According to r2SCAN, a neutral vanadium vacancy (Vac_V) in V₃Ag₂SbS₆ (space group No. 189) (supercell of 36 atoms) has a density of states within about 0.4 eV of the Fermi energy of 0.500 states/eV per atom.
According to vdW-DF3-opt1, the (110) Ta₅Rh₄Pt surface (space group No. 123) (8.0 Å thick film) has a density of states within about 0.2 eV of the Fermi energy of 0.961 states/eV per atom.
At the LDA level, Pb substituting for Nb in C15 NbCr2 (space group Fd-3m) (1 in 8) (remark: doubtful: it includes the strain energy of another functional's geometry) shows an energy of substitution of 1.38 eV.
According to PBEsol, CsVN₂ (space group No. 227) has a B_0 of 113 GPa.
According to r2SCAN, layered perovskite strontium pyroniobate (space group No. 36) (remark: doubtful) has a m_h* (harmonic average over directions) of 1.986 m_e.
According to LDA, gold on the platinum site (Au_Pt) in PtAl₅ (space group No. 140) (sublattice concentration 1/4) (remark: doubtful) has a density of states within about 0.4 eV of the Fermi energy of 0.220 states/eV per atom.
According to HSE06, Ba2CaB2Se3S3 (space group P1) has a mixing enthalpy with respect to C2/m Ba₂CaB₂S₆ and C2/m Ba₂CaB₂Se₆ of 3.541 meV per atom.
At the HSE03 level, the (010) NbMo₅ surface (space group No. 12) (4.5 Å thick film) shows a calculated E_gap of 0.00 eV.
According to HSE06, Cu6NbWTe8 (space group P-4m2) has a density of states within about 0.4 eV of the Fermi energy of 0.430 states/eV per atom.
At the r2SCAN level, ordered Ag₂Te₀.₅Se₀.₅S₂ (space group No. 8) shows a V/N of 19.9 A^3/atom.
According to r2SCAN, the (001) surface of Ti2MoGe6 (space group C222) (20.1 Å film) has a work function Φ of 3.98 eV.
At the vdW-DF-cx level, LuHCl (space group No. 166) shows a V/N of 16.7 A^3/atom.
According to r2SCAN, the (100) Ti₄FeNi surface (space group No. 65) (8.4 Å thick film) has a mean NN distance of 2.452 angstrom, a slab thickness between the outermost nuclei of 6.363 angstrom and a shortest interatomic distance d_min of 2.401 angstrom.
At the HSE06 level, Sc₄TaS₂ (space group No. 63) shows a density of states within about 0.4 eV of the Fermi energy of 0.493 states/eV per atom.
At the LDA level, ScTi₂N₃ (space group No. 71) (remark: doubtful: it includes the strain energy of another functional's geometry) shows a ΔH_f of -2.29 eV per atom.
At the HSEsol level, a (010) film of Ca2MnO4 (about 14 Å thick (on the ordered crystal's own axes), with Mg for the outermost Ca) shows an ionization energy of 7.18 eV.
According to PBEsol, the (10-10) surface of Mg3La3Ir2Au (space group P-62m) (13.1 Å film) has a work function Φ of 2.60 eV.
According to r2SCAN, Ga₃Al₂B₃P₈ (space group No. 16) has a lattice parameter a of 5.069 angstrom, a b of 5.095 angstrom and a c-axis length of 10.44 angstrom.
According to LDA, InAl₅P₃As₃ (space group No. 156) (remark: doubtful: it includes the strain energy of another functional's geometry) has a ΔH_f of -0.28 eV per atom.
At the r2SCAN+D3(BJ) level, a neutral antimony vacancy (V_Sb) (site 2 of 3) in ordered GaP₀.₁₂₅As₀.₅Sb₀.₃₇₅ (space group No. 160) (48-atom supercell, elemental reference states) (remark: doubtful: it includes the strain energy of another functional's geometry) shows a formation enthalpy of 2.71 eV.
At the r2SCAN level, antimony on the tantalum site (Sb_Ta) (12-fold site) in Ta₃B₂ (space group No. 127) (sublattice concentration 1/18) shows a lattice parameter a of 6.191 angstrom, a c-axis length of 3.299 angstrom, an average bond length at the dopant site (12 nearest neighbors) of 2.781 angstrom and a change in cell volume per atom of 0.649 %.
At the PBEsol level, a neutral silicon vacancy (V_Si) (site 5 of 5) in Ge₂Si₉C (space group No. 8) (supercell of 36 atoms) shows a calculated gap between the highest occupied and lowest unoccupied levels of 0.000 eV.
According to HSE06, palladium on the gold site (Pd_Au) (10-fold site) in Au₂Cu₂Sn (space group No. 107) (sublattice concentration 1/10) (remark: doubtful: it includes the strain energy of another functional's geometry) has an energy of substitution of -0.54 eV.
At the r2SCAN+SOC level, the (110) Ta₃NbC surface (space group No. 12) (12.5 Å thick film) shows a work function Φ of 3.51 eV.